DFT results

Compound	Symmetry	Theory	Result	measured
TlI-type thallium bromide	-	rev-vdW-DF2	theoretical density 7.01 g/cm³; energy relative to competing phases -168 meV per atom	TlBr (Pm-3m): density = 7.54 g/cm³ (single crystal, 240 K)
TiB2	R-3m	r²SCAN	enthalpy of formation -0.72 eV/atom	TiB2 (hexagonal, P6/mmm): formation enthalpy = -70 kcal/mol, or -1.01 eV/atom